formula & case & functional & remark & infrared intensity (per cell, field normal to the surface) [km/mol] \\
\hline
α-cristobalite SiO2(101) with 4.9 single silanols per nm² & band of the O-H stretch of hydrogen-bonded OH bonded to Si (the higher in wavenumber of 2 such; one mode per cell) at the reacting site after the step O-H* + RuCpEt(CO)2 → O-Ru(C5H5)(CO)2* + C2H6, 1.6 nm² cell & PBEsol & not checked against measurements; the product may have lower forms & 4.3 \\